Calculated properties

Within HSE06+SOC, the junction between MgS0.6875Se0.1875Te0.125 and HgxZn1−xSe (x = 0.5625) (substrate: InP(001)) is found to have an electron barrier from the first layer into the second of -1.75 eV, a hole barrier from the first layer into the second of -0.866 eV, a computed first layer's gap of 3.30 eV and a computed second layer's gap of 0.690 eV.
BaO (100) on top of CuInSe2 (101), fit 2 was studied in r²SCAN+rVV10, where its work of separation equals 0.560 J/m², its shortest distance across equals 1.79 Å and its interface dipole equals -1.81 eV.
Within r²SCAN+rVV10, PbSe (110) on top of LaLuO3 (001) is found to have a work of separation of 1.12 J/m², a shortest distance across of 2.28 Å and an interface dipole of 0.574 eV.
Within r²SCAN+rVV10 with HSE06 band edges, Rb2PtC2 (10-10) on a SrO (100) substrate is found to have a valence offset (film less substrate) of 2.49 eV and a conduction offset (film less substrate) of -0.799 eV.
Within HSE06+SOC, the junction between GaSb and AlxGa1−xSb (x = 0.9375) (substrate: InAs0.75Sb0.25(001)) is found to have an electron barrier from the first layer into the second of 0.553 eV, a hole barrier from the first layer into the second of 0.483 eV, a computed first layer's gap of 0.401 eV and a computed second layer's gap of 1.44 eV.
Within r²SCAN+rVV10, Fm-3m Au(111) on Fm-3m CeO2(111) is found to have a shortest distance across of 2.43 Å and an interface dipole of 0.715 eV.
Ca4OSe3 in Pmn2_1 was studied in r²SCAN, where its computed band gap equals 2.87 eV.
Within r²SCAN+rVV10, R-3m Bi4Se3(0001) on Cm AlGa3N4(010) [wurtzite (11-20)] is found to have a shortest distance across of 2.61 Å and an interface dipole of -0.405 eV.
Within r²SCAN+rVV10 with HSE06 band edges, P4/mmm FePt(101) on P21/c La2SiO5(010) (remark: this method failed a lab check: a barrier's change between two metals on one substrate) is found to have an electron barrier of 2.78 eV and a hole barrier of 3.46 eV.
Ti4N3 in R-3m was studied in r²SCAN, where its computed band gap equals 0.00 eV.
IrO2 (101) on top of AlInAs2 (100) [zincblende (110)] was studied in r²SCAN+rVV10 (remark: this method failed a lab check: work of separation), where its work of separation equals 2.13 J/m².
Within r²SCAN+rVV10, Pd (100) on top of TiO2 (112) (I4_1/amd) is found to have a shortest distance across of 2.04 Å and an interface dipole of -0.435 eV.
GeSe (100) on a MgB4 (001) substrate, fit 2 was studied in r²SCAN+rVV10 with HSE06 band edges, where its valence offset (film less substrate) equals -0.586 eV and its conduction offset (film less substrate) equals 0.0715 eV.
CaZn2P2 (0001) with a NiAl (111) overlayer was studied in r²SCAN+rVV10 with HSE06 band edges (remark: this method failed a lab check: a barrier's change between two metals on one substrate), where its electron barrier equals 1.26 eV and its hole barrier equals 0.240 eV.
The (10-17) surface of Bi4Se3S3 in R3m was studied in r²SCAN+rVV10, where its surface energy equals 0.50 J/m².
I4/mmm NbGa3(001) on P-421m BaTe3(001) was studied in r²SCAN+rVV10, where its shortest distance across equals 2.63 Å and its interface dipole equals -0.603 eV.